Computed values

Within LAK on r2SCAN geometries, an In atom (bonded to 4 O at 2.02 to 2.09 Å) in a-InGaZnO₄ at a low density of 4.75 g/cm³ (defect-free, quenched sample 8) (remark: such values missed their lab check, which had only other elements; a learned potential made the glass) is found to have an indium-115 quadrupolar coupling C_Q of -215 MHz.